First-principles data

Calculations on a Mo atom (in Cl2Mo; bonded to 2 Cl, and to 3 O of the surface) of the adsorbed product of the step O-H* + (O)2MoCl3* → (O)3MoCl2* + HCl (earlier: MoCl5 binds at O-H and loses Cl as HCl, then the grafted group loses Cl as HCl to another O-H) on a-SiO2 (4.1 OH/nm²) (coverage 0.69 per nm²) with HSE06 ΔSCF on r²SCAN+rVV10 geometries (remark: not checked against measurements; one small patch, and a learned potential made the glass; the surface is metastable, as it has a lower form; the product may have lower forms; about the mean of a spin-split line; functionals disagree widely; less sure for a transition metal in a compound) yield a Mo 3d5/2 binding energy shift referenced to Mo bonded to 6 C in gaseous molybdenum hexacarbonyl of 4.37 eV.

Calculations on a Mo atom (bonded to 2 O and 2 Cl, and to Cu of the surface) of intact adsorbed MoO2Cl2 on bare Cu(100) surface (coverage 0.99 per nm²) with r²SCAN ΔSCF on r²SCAN+rVV10 geometries (remark: not checked against measurements; at best metastable, as a reacted form is lower; less sure for a transition metal in a compound) yield a Mo 3d5/2 CLS (reference: Mo bonded to 2 O and 2 Cl in MoO2Cl2 gas, adsorbate-free surface WF added) of -5.34 eV, a Mo 3d5/2 initial-state CLS (vs. Mo bonded to 2 O and 2 Cl in gas-phase MoO2Cl2, adsorbate-free surface work function added) of -1.27 eV and a final-state (screening) part of the Mo 3d5/2 shift (relative to Mo bonded to 2 O and 2 Cl in gaseous MoO2Cl2, after adding the adsorbate-free surface's work function) of -4.07 eV.

With RPBE ΔSCF on r²SCAN+rVV10 geometries, we obtain for a Mo atom (in Cl4Mo; bonded to 4 Cl, and to 4 Nb of the surface) of the adsorbed product of the step MoCl5 → MoCl4* + Cl* on bare Nb(110) surface (coverage 0.81 per nm²) (remark: not checked against measurements; the product may have lower forms; less sure for a transition metal in a compound) a vacuum-referenced Mo 3d5/2 binding-energy shift from Mo bonded to 6 C in gas-phase molybdenum hexacarbonyl (using the adsorbate-free surface's work function) of -2.92 eV.

Calculations on a Mo atom (bonded to 6 F, and to O of the surface) of intact adsorbed MoF6 on pristine β-Ga2O3(010) (coverage 0.73 per nm²) with PBEsol ΔSCF on r²SCAN+rVV10 geometries (remark: not checked against measurements; the surface is metastable, as it has a lower form; partly dissociated, with a bond stretched by over 18%; at best metastable, as a reacted form is lower; a bond of the surface opens; less sure, as electrons probably drifted into a level that the hole pulls down; less sure for a transition metal in a compound) yield a Mo 3d5/2 XPS peak shift in binding energy, referenced to Mo with 6 bonded F neighbours in MoF6 vapour of -3.73 eV.

Calculations on a Mo atom (in F4Mo; bonded to 4 F, and to Ta of the surface) of reacted MoF6 (split into F4Mo (on Ta) and 2 × F (on Ta)) on bare θ-TaN(0001), ending in Ta (coverage 1.12 per nm²) with PBEsol ΔSCF on r²SCAN+rVV10 geometries (remark: not checked against measurements; the surface is metastable, as it has a lower form; other products may be lower; less sure for a transition metal in a compound) yield a XPS chemical shift of Mo 3d5/2 vs. Mo bonded to 6 F in MoF6(g) (adsorbate-free surface work function added) of -8.70 eV.

With r²SCAN ΔSCF on r²SCAN+rVV10 geometries, we obtain for a Mo atom (bonded to 5 Cl, and to Si and Co of the surface) of intact adsorbed MoCl5 on clean Si-Co-Si trilayer-terminated CoSi2(111) (coverage 0.91 per nm²) (remark: not checked against measurements; at best metastable, as a reacted form is lower; about the mean of a spin-split line; less sure for a transition metal in a compound) a vacuum-referenced Mo 3d5/2 binding-energy shift from Mo bonded to 6 C in gas-phase molybdenum hexacarbonyl (using the adsorbate-free surface's work function) of -1.16 eV, an initial-state part of the Mo 3d5/2 shift (relative to Mo bonded to 6 C in gaseous hexacarbonylmolybdenum, after adding the adsorbate-free surface's work function) of 1.69 eV and a final-state (screening) part of the Mo 3d5/2 shift (relative to Mo bonded to 6 C in gaseous hexacarbonylmolybdenum, after adding the adsorbate-free surface's work function) of -2.85 eV.

With r²SCAN ΔSCF on r²SCAN+rVV10 geometries, we obtain for a Mo atom (in Cl4Mo; bonded to 4 Cl, and to 2 Ag of the surface) of the adsorbed product of the step MoCl5 → MoCl4* + Cl* on bare Ag(111) surface (coverage 0.87 per nm²) (remark: not checked against measurements; may be in another magnetic state; the product may have lower forms; less sure for a transition metal in a compound) a vacuum-referenced Mo 3d5/2 binding-energy shift from Mo bonded to 6 C in gas-phase molybdenum hexacarbonyl (using the adsorbate-free surface's work function) of -3.95 eV, an initial-state part of the Mo 3d5/2 shift (relative to Mo bonded to 6 C in gaseous hexacarbonylmolybdenum, after adding the adsorbate-free surface's work function) of 1.16 eV and a final-state (screening) part of the Mo 3d5/2 shift (relative to Mo bonded to 6 C in gaseous hexacarbonylmolybdenum, after adding the adsorbate-free surface's work function) of -5.11 eV.